NaBa4U3O12 (Im-3m) by r²SCAN+U => mean Bader charge (Na) 0.88 e, mean Bader charge (Ba) 1.62 e, mean Bader charge (U) 2.74 e, mean Bader charge (O) -1.30 e
ordered TiFeNiGa0.5Al0.5 (No. 115) by r²SCAN => shear modulus 93.2 GPa, Young's modulus 236 GPa, Poisson ratio 0.26, density 7.00 g/cm³, hydrostatic bulk modulus 166 GPa, universal anisotropy index 0.38